- wurtzite ZnO in P63mc, N on O's site, charge +1, spin 1, about C1 symmetry, nucleus: O with 4 Zn at 1.92 to 2.00 Å, 3.18 Å from the atom with the most spin: r2SCAN on HSE06 geometries (remark: this charge is never the stable one) ¹⁷O NQCC -0.76 MHz, N↑ − N↓ in the atom's Voronoi cell 0.051 electrons
- surface reaction SiIN(C(CH3)(NCH3))(CH3)(ads) → SiN(C(CH3)(NCH3))(CH3)(ads) + I(ads) on NiSi2(111) with Si termination: RPBE//rev-vdW-DF2 activation energy from the adsorbed reactant 0.19 eV
- Ge(100)-(2×1) with coadsorbed OH and H (one pair per dimer, all OH along one edge of the dimer row), band of the rock of CH3 bonded to C (the 2nd highest in wavenumber of 3 such; 3 modes per cell) at the reacting site after the step O-H* + Hf(NEtMe)4 → O-Hf(NEtMe)3* + HNEtMe, 1.3 nm² surface cell: r2SCAN+rVV10 (remark: not checked against measurements; this method's intensities are noisy on Si and Ge, and weak ones by twofold or more; the product may have lower forms) IR intensity per cell from the dynamic dipole normal to the surface 17 km/mol
- nickel monoaluminide in Pm-3m, aluminum-site zirconium: optB86b-vdW on r2SCAN geometries (remark: not checked against measurements) E_sol(Zr), μ_Zr = E_bulk(Zr), μ_Al = E_bulk(Al) 0.99 eV